Simulation summary

Within PET-OMAD-S (machine-learned potential), monoclinic HfNbZr4Ti2Si8 (Pm, No. 6) is found to have a shear modulus (Hill average) of 91.76 GPa, a Young's modulus (Hill average) of 227.2 GPa, a highest zone-centre vibration of the computed cell of 421.0 cm⁻¹ and an energy of mixing from HfZr2TiSi4 and NbZr2TiSi4 in the Pm structure of -2.408 meV/atom.
Within PET-OMat-S (machine-learned potential), CaLaIn2 (I4/mmm) is found to have a shear modulus (Hill average) of 21.92 GPa, a Young's modulus (Hill average) of 55.76 GPa, an elastic constant C11 of 70.52 GPa, an elastic constant C12 of 15.20 GPa, an elastic constant C13 of 33.57 GPa and an elastic constant C33 of 62.57 GPa.
Within PET-OMAD-S+D3(BJ) (machine-learned potential), monoclinic Ga4TeSe3 (P2/m, No. 10) is found to have a shear modulus (Hill average) of 20.83 GPa, a Young's modulus (Hill average) of 52.58 GPa and a Poisson's ratio (Hill average) of 0.262.
Within SevenNet-0 (machine-learned potential), trigonal MoWCSi (P31m, No. 157) is found to have a shear modulus (Hill average) of 67.27 GPa, a Young's modulus (Hill average) of 184.9 GPa, a highest zone-centre vibration of the computed cell of 651.5 cm⁻¹ and an energy of mixing from Mo2CSi and W2CSi in the P-6m2 structure of -21.90 meV/atom.
Within PET-OMat-S+D3(BJ) (machine-learned potential), monoclinic BiIn2SbTe6 (Cm, No. 8) is found to have a shear modulus (Hill average) of 11.18 GPa, a Young's modulus (Hill average) of 30.56 GPa and a Poisson's ratio (Hill average) of 0.367.
orthorhombic In5AlAs2P4 (Pmm2, No. 25) was studied in PBEsol, where its shear modulus (Hill average) equals 32.44 GPa, its Young's modulus (Hill average) equals 83.57 GPa, its highest zone-centre vibration of the computed cell equals 408.6 cm⁻¹, its energy of mixing from In5AlP6 and In5AlAs6 in the Pmm2 structure equals 2.153 meV/atom, its Poisson's ratio (Hill average) equals 0.288 and its Vickers hardness (empirical estimate) equals 4.898 GPa.
CoAgAl (P3m1) was studied in MACE-MPA-0 (machine-learned potential), where its shear modulus (Hill average) equals 37.44 GPa, its Young's modulus (Hill average) equals 100.9 GPa, its elastic constant C11 equals 168.9 GPa, its elastic constant C12 equals 89.11 GPa, its elastic constant C13 equals 72.06 GPa and its elastic constant C33 equals 190.2 GPa.
Within PET-OMat-S (machine-learned potential), Cd2HgZn5S8 (Pm) is found to have a shear modulus (Hill average) of 24.74 GPa, a Young's modulus (Hill average) of 65.37 GPa, a highest zone-centre vibration of the computed cell of 316.9 cm⁻¹, an energy of mixing from Hg3Zn5S8 and Cd3Zn5S8 in the Pm structure of 0.367 meV/atom, a Poisson's ratio (Hill average) of 0.321 and a longitudinal speed of sound in a polycrystal of 4.481 km/s.
Within SevenNet-l3i5 (machine-learned potential), monoclinic Ba3SrZr4O12 (Pm, No. 6) is found to have a shear modulus (Hill average) of 77.51 GPa, a Young's modulus (Hill average) of 196.8 GPa, a highest zone-centre vibration of the computed cell of 776.5 cm⁻¹, an energy of mixing from SrZrO3 and BaZrO3 in the Pnma structure of 9.028 meV/atom, a Poisson's ratio (Hill average) of 0.269 and a longitudinal speed of sound in a polycrystal of 6.512 km/s.
Within PET-OMAD-S (machine-learned potential), Nb6AsP5 (Imm2) is found to have a shear modulus (Hill average) of 90.63 GPa, a Young's modulus (Hill average) of 231.6 GPa, a Poisson's ratio (Hill average) of 0.278, a longitudinal speed of sound in a polycrystal of 6.545 km/s, a transverse speed of sound in a polycrystal of 3.631 km/s and an elastic Debye temperature of 479.4 K.
Within MACE-MPA-0 (machine-learned potential), ZnSiO3 (R32) is found to have a shear modulus (Hill average) of 77.56 GPa, a Young's modulus (Hill average) of 206.6 GPa, an elastic constant C11 of 314.5 GPa, an elastic constant C12 of 191.8 GPa, an elastic constant C13 of 102.6 GPa and an elastic constant C33 of 417.7 GPa.
tetragonal LiCuIn4 (I422, No. 97) was studied in MACE-MPA-0 (machine-learned potential), where its shear modulus (Hill average) equals 10.56 GPa, its Young's modulus (Hill average) equals 29.22 GPa, its elastic constant C11 equals 61.21 GPa, its elastic constant C12 equals 39.32 GPa, its elastic constant C13 equals 31.08 GPa and its elastic constant C33 equals 54.64 GPa.
Within MACE-MPA-0 (machine-learned potential), triclinic SiGe3N4O2 (P1, No. 1) is found to have a shear modulus (Hill average) of 61.92 GPa, a Young's modulus (Hill average) of 152.7 GPa, a highest zone-centre vibration of the computed cell of 915.6 cm⁻¹, an energy of mixing from Si2N2O and Ge2N2O in the Cmc21 structure of 0.324 meV/atom, a Poisson's ratio (Hill average) of 0.233 and a longitudinal speed of sound in a polycrystal of 6.630 km/s.
PtPdSi2 (Pmn21) was studied in PET-OMat-S (machine-learned potential), where its shear modulus (Hill average) equals 64.79 GPa and its Young's modulus (Hill average) equals 171.0 GPa.
Within MACE-MPA-0 (machine-learned potential), rhombohedral ScInAlGaO6 (R3, No. 146) is found to have a shear modulus (Hill average) of 81.43 GPa, a Young's modulus (Hill average) of 210.1 GPa, an elastic constant C11 of 322.4 GPa, an elastic constant C12 of 150.1 GPa, an elastic constant C13 of 91.23 GPa and an elastic constant C33 of 231.6 GPa.
cubic In4SbP3 (P-43m, No. 215) was studied in revPBE+D3(BJ), where its shear modulus (Hill average) equals 26.18 GPa, its Young's modulus (Hill average) equals 68.43 GPa, its highest zone-centre vibration of the computed cell equals 305.2 cm⁻¹, its energy of mixing from InSb and InP in the F-43m structure equals 39.09 meV/atom, its Poisson's ratio (Hill average) equals 0.307 and its Vickers hardness (empirical estimate) equals 3.954 GPa.
tetragonal Al2SbAs (P-4m2, No. 115) was studied in PET-OMat-S (machine-learned potential), where its shear modulus (Hill average) equals 32.85 GPa, its Young's modulus (Hill average) equals 82.77 GPa, its elastic constant C11 equals 107.1 GPa, its elastic constant C12 equals 22.45 GPa, its elastic constant C13 equals 42.38 GPa and its elastic constant C33 equals 88.28 GPa.
In experiments on Ge (Fd-3m), the shear modulus is 56.4 GPa (treated as isotropic solid), the Young's modulus is 133 GPa (single crystal, 298 K, whisker, along its axis), the C11 is 128.35 GPa (single crystal, 298 K), the C12 is 48.3 GPa (diamond, 300 K), the C44 is 66.8 GPa (single crystal, 293 K, high purity) and the Poisson's ratio is 0.26 (296 K). germanium was studied in PET-OMat-S (machine-learned potential), where its shear modulus (Hill average) equals 41.73 GPa, its Young's modulus (Hill average) equals 100.1 GPa, its elastic constant C11 equals 95.86 GPa, its elastic constant C12 equals 35.36 GPa, its elastic constant C44 equals 51.77 GPa and its Poisson's ratio (Hill average) equals 0.200.
Within SevenNet-0 (machine-learned potential), Co2PtNi (Pmmm) is found to have a shear modulus (Hill average) of 77.85 GPa, a Young's modulus (Hill average) of 211.4 GPa and a Poisson's ratio (Hill average) of 0.357.
Mg2Zn2SnSiO8 (Imm2) was studied in rigid-ion Morse (force field), where its shear modulus (Hill average) equals 52.45 GPa, its Young's modulus (Hill average) equals 141.0 GPa, its highest zone-centre vibration of the computed cell equals 905.5 cm⁻¹, its energy of mixing from Mg4SnSiO8 and Zn4SnSiO8 in the F-43m structure equals 0.521 meV/atom, its Poisson's ratio (Hill average) equals 0.344 and its longitudinal speed of sound in a polycrystal equals 6.592 km/s.
Within PET-MAD-S 1.6 (machine-learned potential), monoclinic CsK3Ag2SbBi (Pm, No. 6) is found to have a shear modulus (Hill average) of 7.80 GPa, a Young's modulus (Hill average) of 20.25 GPa, a highest zone-centre vibration of the computed cell of 178.9 cm⁻¹ and an energy of mixing from K4Ag2SbBi and Cs4Ag2SbBi in the Amm2 structure of 13.22 meV/atom.
monoclinic Pd2TeSe3 (P21, No. 4) was studied in SevenNet-l3i5 (machine-learned potential), where its shear modulus (Hill average) equals 8.43 GPa, its Young's modulus (Hill average) equals 22.31 GPa, its Poisson's ratio (Hill average) equals 0.323, its longitudinal speed of sound in a polycrystal equals 2.245 km/s, its transverse speed of sound in a polycrystal equals 1.148 km/s and its elastic Debye temperature equals 131.0 K.
Na3HF2 (C2/m) was studied in PET-MAD-S 1.6 (machine-learned potential), where its shear modulus (Hill average) equals 30.01 GPa, its Young's modulus (Hill average) equals 71.12 GPa, its Poisson's ratio (Hill average) equals 0.185, its longitudinal speed of sound in a polycrystal equals 5.692 km/s, its transverse speed of sound in a polycrystal equals 3.539 km/s and its elastic Debye temperature equals 500.8 K.
YSc4N5 (C2/m) was studied in MACE-MPA-0 (machine-learned potential), where its shear modulus (Hill average) equals 148.1 GPa and its Young's modulus (Hill average) equals 348.4 GPa.